Computed values

r2SCAN+rVV10 with HSE06 band edges run on Co2Si(100) [Pnma] on MgS(100) [Fm-3m], lattice match 2 (remark: this method failed a lab check: a barrier's change between two metals on one substrate) finished: Schottky barrier Φn = 1.26 eV, Schottky barrier Φp = 2.57 eV
r2SCAN with HSE06 band edges run on ScSi/BeTe(110) contact (remark: this method failed a lab check: a barrier's change between two contacts on one III–V crystal; this method failed a lab check: a barrier's change between two nitrides or other such compounds on Si or Ge) finished: Schottky barrier Φn = 1.43 eV, Schottky barrier Φp = 0.978 eV
r2SCAN+rVV10 run on Li2S(111) [Fm-3m] with a CeO2(111) [Fm-3m] overlayer finished: work of separation W_sep = 1.41 J m-2, shortest nearest-neighbor distance across the interface = 1.82 Å, interfacial dipole energy = 0.828 eV
r2SCAN+rVV10 run on monolayer MoS2 stacked on monolayer phosphorene finished: Eb = 19.1 meV Å⁻², vdW gap width = 3.40 Å, interface dipole potential step = 0.0236 eV